First-principles data

Compound; Symmetry; System; Functional; Remark; Result; measured
tantalum vanadium oxide TaVO5; Cmcm; under 6 GPa; HSE06; -; calculated smallest direct gap 2.478 eV; -
ZrNb2N3; Immm; -2% biaxial strain in the (001) plane; PBEsol; -; volume 10.7 Å³/atom; -
SiSn; P6_3mc; -; PET-MAD-S 1.6 (machine-learned potential); -; energy relative to the P-3m1 structure -81.26 meV/atom; -
titanium iridium silicide TiIrSi; Pnma; +3.6% [010] uniaxial strain, lateral dimensions fixed; PBEsol; -; "density of states within about 0.4 eV of the Fermi level 0.670 states/eV per atom; energy relative to the unstrained cell 18.40 meV/atom; uniaxial stress, positive in tension 11.36 GPa"; -
Zr2TiSiO8; I-4m2; +1% biaxial strain in the (001) plane; PBE; -; volume 12.0 Å³/atom; -
Zr4Al2CN; P-31m; -; BLYP; doubtful: it includes the strain energy of another functional's geometry; formation energy -0.97 eV/atom; -
Rh-Co compound RhCo; P-3m1; -; PW91; -; volume 12.7 Å³/atom; -
zinc indium aluminum oxide Zn2In3AlO8; R-3m; -; PBEsol; -; volume 11.8 Å³/atom; -
Co-Ir-Ni compound Co6IrNi; P-6m2; -; LAK; -; "density of states within about 0.2 eV of the Fermi level 0.691 states/eV per atom; spin polarisation near the Fermi level -61.77 %; largest spin moment on one atom 1.981 μB"; -
SnCSi; C2/m; -; LDA; -; calculated band gap 0.00 eV; -
NbTaSi2; Pmm2; -; PBEsol; -; "density 8.768 g/cm³; mean distance to the nearest neighbour 2.646 Å; lattice constant a 3.235 Å; lattice constant b 3.984 Å; lattice constant c 4.849 Å; mean distance from the Nb site to its 12 nearest neighbours 2.838 Å"; -
InGa5P5As; P3m1; +1% axial strain in the [0001] direction; revPBE; -; calculated smallest direct gap 0.572 eV; -
Ti-Nb-V-Co compound TiNb2V3Co6; P6_3mc; -; PBE; -; net magnetic moment 0.40 μB/atom; -
Li2HOI; Pnma; -; PBEsol; -; calculated band gap 4.20 eV; -
CoRuGeSi; P4mm; -; PET-OMat-S (machine-learned potential); -; "shear modulus (Hill average) 52.50 GPa; Young's modulus (Hill average) 143.5 GPa; Poisson's ratio (Hill average) 0.367; longitudinal speed of sound in a polycrystal 5.508 km/s; transverse speed of sound in a polycrystal 2.525 km/s; elastic Debye temperature 358.9 K"; -
nickel molybdenum silicide Ni6MoSi6; P6/mmm; -; PET-OMat-S (machine-learned potential); -; formation energy -0.45 eV/atom; -
LuPO4; P6422; -; MACE-MPA-0 (machine-learned potential); -; energy relative to the P6222 structure 0.00 meV/atom; -
Pb2ZrHfO6; P4mm; -; PBE; -; hole mass (harmonic mean over directions) 0.626 m_e; -
GaAlNSb; R3m; -; r2SCAN+D4; doubtful: the k-mesh, or the interpolation on it, may be too coarse; "density of states within about 0.2 eV of the Fermi level 0.213 states/eV per atom; mean Fermi velocity 10.20 10⁵ m/s"; -
Co-Au-In compound CoAuIn4; R-3m; biaxial ε∥ = -2.4%, (10-10) plane; CHGNet 0.3.0 (machine-learned potential); -; volume 21.8 Å³/atom; -
trirutile Ta2VO6; -; -; PBE; -; largest spin moment on one atom 2.294 μB; -
bismuth selenide Bi2Se3; Pnma; -; HSEsol; -; calculated smallest direct gap 1.380 eV; Bi2Se3 (tetradymite, R-3m): band gap = 0.27 eV (298 K)
Rb3NiSb4; Cmcm; -; PBE; -; formation energy -0.18 eV/atom; -
MgTc4O8; R-3m; -; MS2; -; density of states within about 0.4 eV of the Fermi level 0.345 states/eV per atom; -